DFT results

Formula  Space group  System  Theory  Remark  Result
NbN  P-6m2, No. 187  carbon trapped by the nitrogen vacancy, C with 6 Nb and 2 N neighbors, including vacancy formation, C and N chemical potentials from diamond and pure N  r2SCAN+rVV10 on rescaled r2SCAN geometries  not checked against measurements  E_sol (no ZPE) 1.93 eV
NH3-assisted hydrolysis of the Si–Ge bond in the SiGe cluster model SiH3-GeH3 in aqueous solution  -  3 additional explicit water molecules, 1 M etchant, direct pathway without adduct formation  B3LYP-D4/C-PCM  this method missed its lab check; ωB97M-V's barriers for Ge and SiGe are far above those from measured etch rates  free energy difference at 25 °C between the two points that fix the ωB97M-V barrier (upper minus lower) 83.8 kJ mol⁻¹
α-Al2O3  -  Mg–Mg complex (Mg_Al–Mg_Al), charge -1, spin 1/2, about C1 symmetry, nucleus: O with 3 Al at 1.84 to 1.92 Å and 1 Mg at 2.13 Å, 2.55 Å from the atom with the most spin  HSE06  -  ¹⁷O hyperfine coupling (A_xx + A_yy + A_zz)/3 -7.90 MHz; anisotropic ¹⁷O hyperfine coupling constant b (A∥ = a + 2b) -8.85 MHz; ¹⁷O nuclear quadrupole coupling e²Qq/h 3.39 MHz; EFG asymmetry (V_xx − V_yy)/V_zz 0.11; atomic spin population (Voronoi partitioning) 0.048 electrons; l = 0 projected spin population in the atom's PAW sphere 0.001 electrons
elementary step Hf(NH3)Cl4* → HfCl4* + NH3* on HfN(100) with mixed Hf/N termination  -  -  harmonic transition-state theory on rev-vdW-DF2  this method missed its lab check on barriers; no saddle was found on the path  log10 of the rate constant of the forward reaction in s⁻¹ at 200 °C 4.4; log10 of the rate constant of the forward reaction in s⁻¹ at 300 °C 6.6; log10 of the rate constant of the forward reaction in s⁻¹ at 400 °C 8.1; base-10 logarithm of the per-site reverse rate constant in s⁻¹ at 300 °C and unit coverages 7.2
Ru(0001), with a full layer of H in fcc hollows  -  N atom (in a molecule with no bond to the surface; bonded to 2 C and Si) of intact adsorbed trimethyl(pyrrolidino)silane, coverage 0.99 per nm²  RPBE ΔSCF on r2SCAN+rVV10 geometries  not checked against measurements; the hole is probably overscreened in this small cell  core-level N 1s binding-energy shift (relative to N bonded to 2 C and Si in gaseous SiMe3(NC4H8), after adding the adsorbate-free surface's work function) -0.85 eV
Ge(111):H (one H per top Ge atom) after 2.4 nm⁻² of the H is displaced by F  -  removal of one surface atom as GeF(g), surface unit cell of 1.25 nm²  r2SCAN+rVV10  not checked against measurements; an upper bound  energy cost of removal at the easiest site found, with any ligands abstracted from the surface 4.90 eV
hydroxylated monoclinic HfO2(001), with 7.6 bridging OH per nm²  -  gain peak (mostly the O-H stretch of weakly hydrogen-bonded OH bonded to two Hf; the higher in wavenumber of 2 such) in the infrared difference spectrum (after less before, reacting groups only, field normal to the surface, 20 cm-1 line width) of the step O-H* + (O)2HfCl2* → (O)3HfCl* + HCl (earlier: HfCl4 binds at O-H and loses Cl as HCl, then the grafted group loses Cl as HCl to another O-H; one surface proton had also moved), 1.1 nm² cell  r2SCAN+rVV10  such values missed their lab check in r2SCAN+rVV10; the product may have lower forms  harm. freq. 3722 cm^-1
the aqueous cleavage of the Si-N bond of SiF3-N(SiH3)2 (a cluster model of silicon nitride) by H3PO4  -  2 further explicit waters, etchant at 1 mol/L, associative path  ωB97M-V/SMD//B3LYP-D4  this method missed its lab check; the change with temperature is unreliable; ωB97M-V's Si-N barriers are far below those from measured etch rates  activation free energy at 80 °C (largest rise from the reactants or any earlier minimum) 47.9 kJ mol⁻¹; decadic logarithm of the Eyring–Polanyi rate per bond in s⁻¹ at 80 °C with etchant at 1 mol dm⁻³ 5.8; activation free energy at 160 °C (largest rise from the reactants or any earlier minimum) 65.2 kJ mol⁻¹; decadic logarithm of the Eyring–Polanyi rate per bond in s⁻¹ at 160 °C with etchant at 1 mol dm⁻³ 5.1
InAl3P4  P-43m, No. 215  substitutional La impurity at the In site, ordered alloy  HSE06  -  closest lanthanum–phosphorus distance, charge state +1 2.76 Å; magnitude of the La displacement from its lattice site for defect charge +1 0.35 Å; closest lanthanum–phosphorus distance, charge state 0 2.75 Å; magnitude of the La displacement from its lattice site for defect charge 0 0.05 Å
V_O–N complex near the a-HfO2/a-SiO2 interface  -  d_int = 2.0 Å (in a-HfO2, from interface #1)  HSE06  one site in one model; the passivant doesn't stay bonded at the defect; a nearby site is lower; a lower state of another sort isn't counted; includes a wider rearrangement of the stack; this method missed its lab check  +4/+3 trap level above the valence band edge of amorphous HfO2 1.15 eV
InGaZnO4 (R3m) with Y on 11.1% of the Zn sites (1.4×10²¹ cm⁻³)  -  crystal with Ga and Zn in separate layers, periodic array of neutral dopants, at the undoped r2SCAN lattice, no spin-orbit coupling  LAK on r2SCAN geometries  not checked against measurements  number of free electrons donated by each dopant atom 1
AlN:Ca,Zr (16.7 and 16.7 cat%, respectively), layered hexagonal structure with the layers fixed flat  -  Al32Ca8Zr8N48 SQS supercell, one configuration, coherent with wurtzite (0001) at 0% biaxial strain  r2SCAN+rVV10  -  effective coordination number (ECN) of N 3.2; mean bond length around N 1.904 Å
a shorted capacitor of polar (Pca21) Hf0.5Zr0.5O2 (111) between Rh(111) electrodes  -  6 cation planes thick, ordered alloy, fcc Rh strained to fit the film, abrupt single-domain model, polarization counted from cubic fluorite, with 1/2 F added for each outermost cation at its top interface, polarized toward the top interface  LDA on r2SCAN+rVV10 geometries  not checked against measurements; rough, as the potential in the film isn't linear; the film became distorted at an interface  change in conduction band offset at the top electrode relative to the stoichiometric interface 0.31 eV
wurtzite GaN  -  Mn–P complex (Mn_Ga–P_N), charge +1, spin 3/2, about Cs symmetry, nucleus: Ga with 4 N at 1.93 to 1.95 Å, 3.29 Å from the atom with the most spin, mean of 2 alike  HSE06  the isotropic part lacks core polarization  principal value of A(⁶⁹Ga) closest to zero 19.4 MHz; middle principal value of A(⁶⁹Ga) by magnitude 20.1 MHz; ⁶⁹Ga A-tensor eigenvalue of largest magnitude 24.5 MHz
diffusion of the interstitial O along the coincidence interface of RuAl(110) with Ta-terminated WC-type TaN(0001)  -  matched at 6:10 surface cells, rotated by 24.7°, TaN strained by 1.6% and -0.5%  PBEsol  the same calculation in r2SCAN missed its lab check; an idealized interface  energy barrier to migration along [001] 1.79 eV; energy barrier to migration along [1-10] 1.80 eV; excess migration barrier over bulk for the easiest direction 0.41 eV; migration barrier in the easiest direction minus the bulk's, plus the segregation energy -1.46 eV
bare Ir(111)  -  band of the C-C stretch of CH bonded to two C and Co (mixed with the bend of CH bonded to two C and Co; the higher in wavenumber of 2 such; 2 modes per cell) at the reacting site after the step CoCp(CO)2 → Co(C5H5)(CO)* + CO*, 1.0 nm² cell  PBEsol  the product may have lower forms  mean bond length ⟨r⟩ of the stretching bonds 1.428 Å